First-principles data

r2SCAN meta-GGA predicts that CoFeV6 in P4/mmm, No. 123 has an iron electric field gradient (Vzz) of -0.52 ×10²¹ V/m², an EFG asymmetry parameter η at the Fe site of 0.00, a cobalt electric field gradient (Vzz) of -0.57 ×10²¹ V/m², an EFG asymmetry parameter η at the Co site of 0.00, a magnitude of e²qQ/h at the Co site of 5.81 MHz and a highest zero-field quadrupole resonance frequency of the Co nuclei of 1.25 MHz. r²SCAN+rVV10 gives SnYKSe4 in P21, No. 4 a tin electric field gradient (Vzz) of 6.16 ×10²¹ V/m² and an EFG asymmetry parameter η at the Sn site of 0.77. r²SCAN+U gives NiTiAsO6 in P-31c a nickel electric field gradient (Vzz) of 3.67 ×10²¹ V/m², an EFG asymmetry parameter η at the Ni site of 0.39, a magnitude of e²qQ/h at the Ni site of 14.4 MHz, a highest zero-field quadrupole resonance frequency of the Ni nuclei of 7.37 MHz, a titanium electric field gradient (Vzz) of 4.39 ×10²¹ V/m² and an EFG asymmetry parameter η at the Ti site of 0.75. r2SCAN meta-GGA predicts that LuBi(BO3)2 in R-3 has a lutetium electric field gradient (Vzz) of -10.2 ×10²¹ V/m², an EFG asymmetry parameter η at the Lu site of 0.00, a magnitude of e²qQ/h at the Lu site of 857 MHz, a highest zero-field quadrupole resonance frequency of the Lu nuclei of 184 MHz, a bismuth electric field gradient (Vzz) of -7.17 ×10²¹ V/m² and an EFG asymmetry parameter η at the Bi site of 0.00. r²SCAN+rVV10 predicts that La3CTe in P21/m, No. 11 has a carbon electric field gradient (Vzz) of -0.48 ×10²¹ V/m², an EFG asymmetry parameter η at the C site of 0.96, a tellurium electric field gradient (Vzz) of -6.21 ×10²¹ V/m² and an EFG asymmetry parameter η at the Te site of 0.66. r²SCAN+U gives Cs4LiNp3O12 in I4/mmm a cesium electric field gradient (Vzz) of 6.16 ×10²¹ V/m², an EFG asymmetry parameter η at the Cs site of 0.16, a magnitude of e²qQ/h at the Cs site of 0.511 MHz, a highest zero-field quadrupole resonance frequency of the Cs nuclei of 0.109 MHz and a lithium electric field gradient (Vzz) of 0.00 ×10²¹ V/m². r2SCAN meta-GGA gives IrNi9Ti2 in C2/m, No. 12 a titanium electric field gradient (Vzz) of -0.31 ×10²¹ V/m², an EFG asymmetry parameter η at the Ti site of 0.58, a magnitude of e²qQ/h at the Ti site of 1.88 MHz and a highest zero-field quadrupole resonance frequency of the Ti nuclei of 0.389 MHz. r²SCAN+rVV10 predicts that BiTl4Br7 in C2/m, No. 12 has a bismuth electric field gradient (Vzz) of 23.8 ×10²¹ V/m², an EFG asymmetry parameter η at the Bi site of 0.49, a magnitude of e²qQ/h at the Bi site of 243 MHz and a highest zero-field quadrupole resonance frequency of the Bi nuclei of 39.7 MHz. r²SCAN+U predicts that CuSnS2O8 in P-1, No. 2 has a copper electric field gradient (Vzz) of -23.2 ×10²¹ V/m², an EFG asymmetry parameter η at the Cu site of 0.11, a magnitude of e²qQ/h at the Cu site of 124 MHz, a highest zero-field quadrupole resonance frequency of the Cu nuclei of 61.9 MHz, a tin electric field gradient (Vzz) of -3.40 ×10²¹ V/m² and an EFG asymmetry parameter η at the Sn site of 0.88. r²SCAN+rVV10 predicts that BiAgCsBr6 in C2, No. 5 has a cesium electric field gradient (Vzz) of -3.33 ×10²¹ V/m², an EFG asymmetry parameter η at the Cs site of 0.04, a magnitude of e²qQ/h at the Cs site of 0.276 MHz, a highest zero-field quadrupole resonance frequency of the Cs nuclei of 0.059 MHz, a silver electric field gradient (Vzz) of -4.99 ×10²¹ V/m² and an EFG asymmetry parameter η at the Ag site of 0.07. r2SCAN meta-GGA gives Ba3Cu2Ge4 in C2/m a copper electric field gradient (Vzz) of 5.49 ×10²¹ V/m², an EFG asymmetry parameter η at the Cu site of 0.01, a magnitude of e²qQ/h at the Cu site of 29.2 MHz and a highest zero-field quadrupole resonance frequency of the Cu nuclei of 14.6 MHz. r2SCAN meta-GGA predicts that Y3Os4Ge13 in Pm-3n has an yttrium electric field gradient (Vzz) of 9.67 ×10²¹ V/m² and an EFG asymmetry parameter η at the Y site of 0.00.